Calculated properties

## orthorhombic KCa$_{2}$CuO$_{2}$Cl$_{3}$ [Pmma, orthorhombic]
r²SCAN results
site magnetic moment (max.): 0.51 Bohr magnetons
volume magnetization μ$_{0M}$: 0.00 T
energy advantage of parallel spin alignment over the best alternative arrangement: -95 meV per magnetic atom